First-principles data

[r2SCAN] Mg5VO6 in C2/m, (010) surface, 9.0 Å film: average distance from each atom to its closest neighbor = 2.038 Å, film thickness measured between the outermost atomic centers = 7.363 Å, closest atom–atom distance = 1.961 Å
[HISS] monoclinic SnI2 in C2/m, point defect S_{I} (site 2 of 3), 1-in-18 replacement: total magnetization of the cell = 1 μB, maximum spin magnetic moment on a single atom = 0.162 μB
[SOGGA] tetragonal Fr2TaOCl5 in I4mm: harmonic mean of the directional hole effective masses = 2.385 m_0
[LDA] monoclinic KAuCl2(1 0 0) surface in C2/m, d_slab = 12.2 Å (remark: doubtful: it includes the strain energy of another functional's geometry): E_surf = 0.11 J/m2
[r2SCAN+SOC] triclinic Y8ZnAl2 in P-1, point defect La_{Y} (next to 2 Al, 10 Y and 1 Zn), 1-in-24 replacement: D(E) averaged from about 0.4 eV below to about 0.4 eV above EF = 0.962 states/eV per atom
[PBEsol] orthorhombic Cs2KRbAs6 in Fmm2: maximum phonon frequency at Γ (simulation cell) = 283.5 cm^-1
[PBEsol] orthorhombic ZrMoSi4C6 in Pmm2, point defect Sc_{Zr}, 1-in-4 replacement: energy of substitution = -0.08 eV
[HSE06] rhombohedral Sc4RhZnGa2 in R-3m, point defect Ga_{Rh}⁰, 32-site supercell, all Δμ = 0 relative to the elemental phases (remark: doubtful: it includes the strain energy of another functional's geometry): formation energy = 0.95 eV
[r2SCAN+SOC] trigonal Zr3TiSb2As2 in P3m1, point defect Hf_{Zr} (site 2 of 3), 1-in-12 replacement (remark: doubtful: it includes the strain energy of another functional's geometry): energy of substitution = 0.43 eV
[r2SCAN+rVV10] monoclinic As2Sb2Te2Se in P2_1/m: enthalpy of formation = -0.05 eV per atom
[PBEsol] tetragonal LuPd2Si2 in I4/mmm, point defect Au_{Pd}, 1-in-10 replacement: D(E) averaged from about 0.4 eV below to about 0.4 eV above EF = 0.459 states/eV per atom
[HSE06] monoclinic YS2(0 0 1) surface in P2_1/c, d_slab = 3.9 Å: computed smallest direct gap = 3.680 eV
[r2SCAN] Al7P2As3Sb2 in R3m, C substituting for P (site 2 of 2), 1 in 8: lattice constant a = 4.031 Å, c lattice constant = 69.99 Å, ⟨d⟩ from the doped site to its 4 NNs = 2.060 Å, atomic volume change ΔΩ/Ω0 = -2.046 %
[r2SCAN] orthorhombic FeCo6Ni5(0 0 1) surface in Immm, d_slab = 5.2 Å: D(E) averaged from about 0.2 eV below to about 0.2 eV above EF = 0.871 states/eV per atom, spin polarization near the Fermi level = -64.78 %, maximum spin magnetic moment on a single atom = 2.979 μB
[r2SCAN] rhombohedral PdTe(11-20) surface in R3m, d_slab = 22.1 Å: E_surf = 0.45 J/m2
[HSE06] orthorhombic MgCdZnSe3(0 1 0) surface in Imm2, d_slab = 4.2 Å: computed band-gap energy = 3.18 eV
[HSE06] ScMnSi in P4/nmm: magnetic moment = 1.29 μB per atom
[HSE06] Ir2InO6 in P-31m: computed band-gap energy = 0.00 eV
[r2SCAN] monoclinic Ag3In in C2/m, point defect V_{Ag}⁰ (site 1 of 3), 32 atoms per supercell: mean outward relaxation of the nearest neighbours around the defect = -0.041 Å, largest displacement magnitude among host-lattice atoms = 0.085 Å
[PBEsol] tetragonal Ca2SnBi4 in I4/mmm, point defect V_{Ca}⁰, 28-site supercell, all Δμ = 0 relative to the elemental phases (remark: doubtful): formation energy = 2.26 eV
[SCAN+rVV10] Ca2AsH in P4/nmm, (100) surface, 8.7 Å film: computed band-gap energy = 1.62 eV
[LDA] PdS in P63/mmc, (11-20) surface, 5.4 Å film: work function Φ = 5.39 eV
[SOGGA11] B8 BaO, point defect Br_{O}, with 6.25% bromine: computed largest Eg near the Fermi energy = 2.677 eV, computed ε(lowest unoccupied) − ε(highest occupied) = 0.000 eV; vs measured: undoped BaO (Fm-3m): band gap 4.2 eV (single crystal)
[HISS] orthorhombic ScCoP in Pnma: D(E) averaged from about 0.4 eV below to about 0.4 eV above EF = 0.452 states/eV per atom
[HSE06+D3] ε-InSe in P-6m2, point defect Y_{In} (site 2 of 2), 1-in-16 replacement: lattice constant a = 4.053 Å, c lattice constant = 17.18 Å, ⟨d⟩ from the doped site to its 4 NNs = 2.788 Å, atomic volume change ΔΩ/Ω0 = 1.411 %
[r2SCAN] Mg3Y3Cu2Zn in P31m: D(E) averaged from about 0.4 eV below to about 0.4 eV above EF = 0.729 states/eV per atom
[HSE06] ZrCoCu2 in I4/mmm, (100) surface, 5.4 Å film: magnetic moment = 0.21 μB per atom
[BEEF-vdW] AgCu3 in P4/mmm: D(E) averaged from about 0.2 eV below to about 0.2 eV above EF = 0.284 states/eV per atom
[PBEsol] cubic UAgCu4 in F-43m, point defect In_{Ag}, with 12.5% indium (remark: not the ground state): lattice constant a = 7.056 Å, ⟨d⟩ from the doped site to its 16 NNs = 2.983 Å, atomic volume change ΔΩ/Ω0 = 0.933 %
[LDA] orthorhombic BeSiN2 in Pna2_1, point defect Te_{Be}, 1-in-8 replacement (remark: doubtful: it includes the strain energy of another functional's geometry): energy of substitution = 10.25 eV
[SCAN+rVV10] monoclinic In5As3S3 in Pm, point defect Sn_{In} (next to 4 As), 1-in-15 replacement (remark: doubtful: it includes the strain energy of another functional's geometry): energy of substitution = 1.22 eV
[PBEsol] rhombohedral SrCa2MgAu4(10-10) surface in R-3m, d_slab = 5.7 Å (remark: doubtful): D(E) averaged from about 0.2 eV below to about 0.2 eV above EF = 0.600 states/eV per atom